Simulation summary

1. dissociation of Ir(cyclo[C(CH2CH2)CHCHCHCH])(COD)* into Ir(COD)* and cyclo[C(CH2CH2)CHCHCHCH]* on the Ir(100) surface, cod: 1,5-cyclooctadiene: rev-vdW-DF2 (remark: this method missed its lab check; an adsorbate's ring lies on the surface, and has nearly left its metal; close to its periodic image, so may depend on the cell's size; the barrier may be far too high, as the path may not begin at the reactant's lowest pose; no saddle, as the path falls straight to the products) proposed-path barrier height above the adsorbed initial state 0.57 eV
2. the reaction Ni(CH3N(CH2)CH2CH2N(CH3)CH3)* → Ni* + CH3N(CH2)CH2CH2N(CH3)CH3* on Al-terminated NiAl(100): RPBE//rev-vdW-DF2 (remark: the barrier may be far too high, as the top wasn't joined to the reactant; no saddle, as the path falls straight to the products) proposed-path barrier height above the adsorbed initial state 0.65 eV
3. dissociation of Mo(PF3)2* into Mo(PF3)* and PF3* on Mo/N-terminated β-Mo2N(001): r2SCAN+rVV10//rev-vdW-DF2 (remark: the same calculation in rev-vdW-DF2 missed its lab check; the barrier may be far too high, as the path may not begin at the reactant's lowest pose; no saddle, as the path falls straight to the products) proposed-path barrier height above the adsorbed initial state 0.93 eV
4. the reaction SiH3CH3* → SiH2CH3* + H* on Ni/Si-terminated NiSi(111) precovered with 1.9 (EtCp) per nm², 1.54 nm² cell: optB88-vdW//rev-vdW-DF2 (remark: the same calculation in rev-vdW-DF2 missed its lab check on clean surfaces' barriers; no saddle was found on the path) proposed-path barrier height above the adsorbed initial state 0.00 eV, maximum of the proposed path's energy profile (separately adsorbed products set to zero) 1.34 eV
5. surface reaction SiH4_ad → SiH3_ad + H_ad on Si-terminated NbSi2(10-12) in the presence of 9.1 coadsorbed Cl per nm², 1.53 nm² cell: RPBE//rev-vdW-DF2 (remark: the surface itself rearranges; an adsorbed state may be short-lived; the layer has a lower arrangement that the search missed; the layer rearranges into a higher form than its reference, and a lower one may exist; the search may have missed a lower arrangement of the layer; may include a further rebuilding of the surface; the barrier may be far too high, as the top wasn't joined to the reactant; no saddle, as the path falls straight to the products; the reactant is unbound in this method, so this means little) proposed-path barrier height above the adsorbed initial state 0.75 eV
6. surface AlH(CH3)2 splitting into AlH(CH3) and CH3, all adsorbed, on Al/Rh-terminated RhAl(110) precovered with 5.9 Cl per nm², 1.01 nm² cell: r2SCAN+rVV10//rev-vdW-DF2 (remark: the same calculation in rev-vdW-DF2 missed its lab check on clean surfaces' barriers; a bond is so stretched that an adsorbate may be little more than its pieces; the layer rearranges into a higher form than its reference, and a lower one may exist; it may split as it lands; no saddle, and the path may rise further) proposed-path barrier height above the adsorbed initial state 0.41 eV
7. reaction AlH(CH3)2* → Al(CH3)2* + H* on Al-terminated γ-TiAl(110) precovered with 3.7 CH3CH(CH3)O per nm², 1.37 nm² cell: r2SCAN+rVV10//rev-vdW-DF2 (remark: the same calculation in rev-vdW-DF2 missed its lab check on clean surfaces' barriers; an adsorbed state may be short-lived; the layer rearranges into a higher form than its reference, and a lower one may exist; the search may have missed a lower arrangement of the layer; the barrier may be far too high, as the top wasn't joined to the reactant; no saddle, as the path falls straight to the products; the slab's lower magnetic state isn't used; further bonds break past the saddle) proposed-path barrier height above the adsorbed initial state 0.47 eV
8. conversion of Ni(CH3CH(CH3)NC(CH3)NC(CH3)CH3) to Ni plus CH3CH(CH3)NC(CH3)NC(CH3)CH3 (all adsorbed) on a Ni2Al3(10-11) slab terminated by Al atoms: RPBE//rev-vdW-DF2 (remark: the barrier may be far too high, as the top wasn't joined to the reactant; no saddle, as the path falls straight to the products) proposed-path barrier height above the adsorbed initial state 0.57 eV
9. surface reaction Al(CH3)2Cl_ad → Al(CH3)2_ad + Cl_ad on Al-terminated Al3Ta(110) in the presence of 17.9 coadsorbed Ta per nm², 1.4 nm² cell: r2SCAN+rVV10//rev-vdW-DF2 (remark: the same calculation in rev-vdW-DF2 missed its lab check on clean surfaces' barriers; a bond is so stretched that an adsorbate may be little more than its pieces; an adsorbed state may be short-lived; it may split as it lands; no saddle was found on the path) proposed-path barrier height above the adsorbed initial state 0.31 eV
10. reaction Al(CH3CH(CH2)CH3)3* → Al(CH3CH(CH2)CH3)2* + CH3CH(CH2)CH3* on Al/Sc-terminated Al3Sc(111) precovered with 15.3 Al per nm², 2.03 nm² cell: RPBE//rev-vdW-DF2 (remark: the surface itself rearranges; an adsorbed state may be short-lived; the layer rearranges into a higher form than its reference, and a lower one may exist; no saddle, as the path falls straight to the products; the reactant is unbound in this method, so this means little) proposed-path barrier height above the adsorbed initial state 0.02 eV
11. reaction Ru(Me-amd)2(CO)2* → Ru(Me-amd)(CO)2* + Me-amd* on Al-terminated RuAl(100) precovered with 22.3 Ru per nm², 1.61 nm² cell, Me-amd: N,N'-dimethylacetamidinate: rev-vdW-DF2 (remark: this method missed its lab check on clean surfaces' barriers; an adsorbed state may be short-lived; the surface itself rearranges; the layer rearranges into a higher form than its reference, and a lower one may exist; the search may have missed a lower arrangement of the layer; no saddle, as the path falls straight to the products) proposed-path barrier height above the adsorbed initial state 0.05 eV
12. Mo–Br bond cleavage (MoBr* → Mo* + Br*) on the Si termination of hexagonal MoSi2(10-11): r2SCAN+rVV10//rev-vdW-DF2 (remark: the same calculation in rev-vdW-DF2 missed its lab check; no saddle, and the path may rise further; the top lies below the separated reactants or products) proposed-path barrier height above the adsorbed initial state 0.87 eV
13. elementary step WCl6* → WCl5* + Cl* on the Si termination of tetragonal WSi2(112) at 7.2 nm⁻² H precoverage, 1.24 nm² cell: rev-vdW-DF2 (remark: this method missed its lab check on clean surfaces' barriers; the layer rearranges into a higher form than its reference, and a lower one may exist; a ligand has nearly left the adsorbed molecule; no saddle, and the path may rise further) proposed-path barrier height above the adsorbed initial state 0.21 eV
14. reaction Ti(N(CH3)2)2Cl2* → Ti(N(CH3)2)2Cl* + Cl* on Si-terminated C49-TiSi2(021) (axes a < c < b): optB88-vdW//rev-vdW-DF2 (remark: the same calculation in rev-vdW-DF2 missed its lab check; no saddle, as the path falls straight to the products) proposed-path barrier height above the adsorbed initial state 0.13 eV, E_max(proposed path) − E(gas-phase reactant) -1.53 eV
15. MoO2I2* → MoO2I* + I* on Mo(110) already carrying 3.6 × 10¹⁴ C2H5/cm², 1.12 nm² cell: optB88-vdW//rev-vdW-DF2 (remark: the same calculation in rev-vdW-DF2 missed its lab check on clean surfaces' barriers; the layer rearranges into a higher form than its reference, and a lower one may exist; no saddle, as the path falls straight to the products) proposed-path barrier height above the adsorbed initial state 0.06 eV, E_max(proposed path) − E(gas-phase reactant) -5.20 eV
16. SiH(CH3)2* → Si(CH3)2* + H* on Pt(111): RPBE//rev-vdW-DF2 (remark: no saddle was found on the path; the top lies below the separated reactants or products) proposed-path barrier height above the adsorbed initial state -0.01 eV